With PBE0-D3(BJ)/SMD//B3LYP-D4, we obtain for the cleavage of the SiHF-Si backbond by OH⁻ in water on an edge of the H-capped Si10 cage model of Si(100) (plus 3 explicit H2O, etchant conc. 1 M, proceeding associatively) (remark: this method missed its lab check; no saddle was found, so a constrained structure stands in for it) a Gibbs energy of the second transition state relative to the separated reactants (Si-Si breaks, 25 °C) of -5.7 kJ/mol.
With DFT (LDA), we obtain for polar orthorhombic (Pca21) ZrO2 with Y on 6.25% of the cation sites and compensating vacancies on 1.56% of the O sites, with the dopants filling adjacent cation planes in turn, normal to the polar phase's b axis (stress-free, Zr30Y2O63 cell, single domain, axis 1 the long one and 3 along the polarization as counted from fluorite) (remark: not checked against measurements) a piezoelectric constant e33 of -1.87 C/m², a piezoelectric constant e31 of -0.88 C/m², a piezoelectric constant e32 of -1.77 C/m², a piezoelectric constant e15 of -0.10 C/m² and a piezoelectric constant e24 of 0.77 C/m².
Calculations on the F_O–N_O pair in rutile SnO2 (P42/mnm, no. 136) (most stable configuration of each charge state) with DFT (r2SCAN) (remark: not checked against measurements) yield a relaxation volume (charge +1, Fermi level at the valence band top) of 3.5 Å³ and a relaxation volume (charge +1, Fermi level at the conduction band bottom) of 12.1 Å³.
With hybrid DFT (HSE06), we obtain for Ru on In's site in zinc-blende InSb (F-43m) a distance from the Ru atom to its nearest neighbour, Sb (charge 0) of 2.58 Å and a displacement of the Ru atom from the lattice site (charge 0) of 0.03 Å.
With LC-ωPBE-D3(BJ)/SMD//B3LYP-D4, we obtain for the aqueous cleavage of the Si-O bond of Si(CH3)(OH)2-OSiH3 (a cluster model of a low-k organosilicate) by HF2⁻ with NH4⁺ (3 further explicit waters, etchant at 1 mol/L, its parts already together, associative path) (remark: this method missed its lab check; the change with temperature is unreliable) a log10 of the Eyring rate per bond in s⁻¹ (80 °C, 1 mol/L of preassociated etchant) of -0.1.
Calculations on the reaction Mo(CH3NCH2)(N(CH3)2)* → Mo(N(CH3)2)* + CH3NCH2* on Mo/N-terminated β-Mo2N(001) with harmonic transition-state theory on rev-vdW-DF2 (remark: this method missed its lab check on barriers; the saddle has no imaginary mode on a rigid slab) yield a log10 of the forward rate constant in s⁻¹ (200 °C) of -0.4, a log10 of the forward rate constant in s⁻¹ (300 °C) of 2.0, a log10 of the forward rate constant in s⁻¹ (400 °C) of 3.7 and a log10 of the backward rate constant in s⁻¹ (300 °C, per site at unit coverages) of 6.7.
Calculations on the point defect Bi_Si in α-quartz SiO2 (total magnetic moment 0 μB for q = +1 and 1 μB for q = 0) with hybrid DFT (HSE06) yield a transition level above valence band (+1/0) of 2.16 eV and a transition level below conduction band (+1/0) of 5.67 eV.
Calculations on interstitial H in non-crystalline In-Ga oxide of metal ratio In:Ga = 1:1 (averaged across sites) with HSE06 (relaxed in HSE06) + transition-state theory with r2SCAN prefactors (remark: a learned potential made the glass; not checked against measurements) yield a log10 of the lowest-barrier hop's rate per second (charge +1, the proton moves to another O, at 100 °C) of 4.4, a log10 of the lowest-barrier hop's rate per second (charge +1, the proton moves to another O, at 250 °C) of 6.8 and a log10 of the lowest-barrier hop's rate per second (charge +1, the proton moves to another O, at 400 °C) of 8.0.
Calculations on a Ga atom (bonded to 4 O; 2.39 Å from the defect) at interstitial H (charge +1; as a hydroxyl; nearest metals Ga at 2.4 Å, Zn at 2.5 Å, Zn at 2.8 Å, Zn at 2.9 Å and Zn at 2.9 Å) in In-Ga-Zn oxide (amorphous, 1:3:2 metal atomic ratio) with DFT (r2SCAN) (remark: not checked against measurements; a learned potential made the glass; without the cell's charged background, about 0.2 eV higher per unit of positive charge; with the core hole its sign may differ) yield an initial-state Ga 1s binding-energy shift (relative to its element's mean in the defect-free film) of 0.37 eV and an initial-state Ga 1s binding-energy shift (relative to the same atom without the defect) of 0.23 eV.
With HSE06 (relaxed in HSE06), we obtain for hydrogen interstitial (H_i) in a-InGaZnO4 quenched at a rate of 3 K/ps (168-atom model no. 8, EF = E_CBM, chemical potential from ½H2) (remark: a learned potential made the glass; not checked against measurements) a formation energy at the most stable site (charge +1) of -0.93 eV and a formation energy at the most stable site (charge -1, counting only the hydride at -1) of 0.60 eV.
Calculations on Al(CH3O)Cl2 adsorbed on the Al-terminated Al3Ta(110) surface with rev-vdW-DF2 yield a C-O bond length within the adsorbate of 1.44 Å and a longest Al-Cl bond length within the adsorbate of 2.33 Å.
Calculations on the band of the rock of NH2 bonded to Al (2 modes per cell) at the reacting site before the step N-H* + SiMe3(NMe2) → N-SiMe3* + HNMe2 on (10-10) surface of AlN with one NH2 group bonded to each outermost aluminum and one hydrogen atom to each outermost nitrogen (A_cell = 0.9 nm²) with r2SCAN+rVV10 (remark: less sure, as it couples to atoms that were held) yield a share of the named motion in the band of 77 %.
With optB88-vdW//rev-vdW-DF2, we obtain for the reaction SiH3SiHSiH3* → SiH3SiH* + SiH3* on Si/Ti-terminated C54-TiSi2(131) (axes a < b < c) (remark: the same calculation in rev-vdW-DF2 missed its lab check; the saddle has no imaginary mode on a rigid slab; the barrier may be too low, as DFT didn't follow the whole path) an activation barrier from the adsorbed reactant of 0.06 eV.
With RPBE + defect scattering theory, we obtain for the point defect V_Si in Pd2Si (P-62m, no. 189) (silicon site at Wyckoff position 1b) (remark: not checked against measurements; the crystal distorts easily, so it may depend on the cell; may not be converged with the cell's size) a residual resistivity in the dilute limit (averaged over directions) of 33.7 μΩ cm per at.%.
With CCSD(T)//ωB97X-D3(BJ), we obtain for the gas-phase ion-pair formation e⁻ + SbH2(vinyl) → SbH(vinyl)⁺ + H⁻ + e⁻ (remark: not checked against measurements) a thermochemical threshold energy at 0 K of 9.78 eV.
Calculations on an O vacancy near the interface of HfO2/SiO2 on Si(001) (1.3 Å inside the a-SiO2 layer, measured from interface 4 at the lower Si (001) face, site with 2 Si neighbours) with hybrid DFT (HSE06) (remark: one site in one model; this method missed its lab check) yield an effective correlation energy U (charge +1) of -1.20 eV.